Simulation summary

1. amorphous HfO₂ with 6.7 OH per 100 Å² of surface, reaction Si2H6 → SiH3* + SiH3*, 1.19 nm² cell: r²SCAN+rVV10 (remark: one patch of a glass that a learned potential made; other bonds change too) Bader charge of the reacting Hf atom at the transition state 2.66 e, Bader charge of the reacting O atom at the transition state -1.54 e
2. bare Ru(0001) slab, reaction Ru(EtCp)2 → C14H17Ru* + H* (by C-H scission; Ru(EtCp)2 = bis(ethylcyclopentadienyl)ruthenium) at a full inhibitor layer of (diethylamino)trimethylsilane (bound by SiMe3(NEt2) → SiC7H18N* + ½ H2; 1.9 per nm²), 1.57 nm² cell, gas at 10 Pa: transition-state theory on optB88-vdW//r²SCAN+rVV10 (remark: not checked against measurements; the inhibitors move aside, over an unknown barrier; with estimated vibrations) Arrhenius activation energy of the reaction from the adsorbed state (250 °C) 0.96 eV, log10 of the rate constant of the reaction from the adsorbed state in s⁻¹ (250 °C) 3.6, log10 of the reverse rate constant in s⁻¹ (250 °C) 6.9, log10 of the reaction probability per collision (250 °C) -8.0
3. bare Cu(111) slab, trichloro(cyclopentadienyl)hafnium adsorbed on a full inhibitor layer of acetic acid (bound by AcOH → C2H3O2* + ½ H2; 6.7 per nm²), 1.48 nm² cell, gas at 10 Pa: transition-state theory on r²SCAN+rVV10 (remark: not checked against measurements; with estimated vibrations) log10 of the equilibrium fractional coverage by the intact molecule, ignoring reactions (250 °C) -10.6
4. bare TiN(100), reaction LaCp3 → C15H14La* + H* (by C-H scission, on the surface's metal atoms; LaCp3 = tris(cyclopentadienyl)lanthanum) at a full inhibitor layer of aniline (bound by aniline → C6H6N* + ½ H2; 4.5 per nm²), 1.78 nm² cell, gas at 10 Pa: transition-state theory on rev-vdW-DF2//r²SCAN+rVV10 (remark: not checked against measurements; other bonds change too; with estimated vibrations) log10 of the reverse rate constant in s⁻¹ (250 °C) 12.9, log10 of the reaction probability per collision (250 °C) -27.6
5. amorphous SiO₂ with 4.1 OH per 100 Å² of surface, H2 adsorbed on a full inhibitor layer of butyltrihydroxysilane (bound by Si(nBu)(OH)3 + H* → SiC4H11O2* + H2O; 2.8 per nm²), 1.45 nm² cell: transition-state theory on rev-vdW-DF2//r²SCAN+rVV10 (remark: r2SCAN+rVV10 missed its lab check on layers' densities and losses; one patch of a glass that a learned potential made; the slab has a lower form) log10 of the rate constant of molecular desorption in s⁻¹ (150 °C) 12.6, log10 of the rate constant of molecular desorption in s⁻¹ (250 °C) 12.6, log10 of the rate constant of molecular desorption in s⁻¹ (350 °C) 12.6, log10 of the rate constant of molecular desorption in s⁻¹ (450 °C) 12.6
6. 0.50 ML O/W(110) in the (2×1) phase (3-fold hollow sites), reaction Ru(EtCp)2 → C14H17Ru* + H* (by C-H scission, on the surface's metal atoms; Ru(EtCp)2 = bis(ethylcyclopentadienyl)ruthenium), 1.13 nm² cell, gas at 10 Pa: transition-state theory on r²SCAN+rVV10 (remark: this method missed its lab check on sticking probabilities) Arrhenius activation energy of the reaction from the adsorbed state (250 °C) 0.44 eV, log10 of the prefactor of the reaction from the adsorbed state in s⁻¹ (250 °C) 12.4, log10 of the rate constant of the reaction from the adsorbed state in s⁻¹ (250 °C) 8.2, log10 of the reverse rate constant in s⁻¹ (250 °C) 3.8, log10 of the reaction probability per collision (250 °C) -0.2